Calculated properties

With r²SCAN, we obtain for C_O + H near the interface of amorphous Al2O3 on amorphous InGaZnO4 (d_int = 1.2 Å (in a-InGaZnO4, from interface #1)) (remark: one site in one model; includes a wider rearrangement of the stack; its depth differs with its charge; not checked against measurements) an E_b(H) at constant q = 0 (vs. free H atom, E_b > 0 means bound) of 1.88 eV.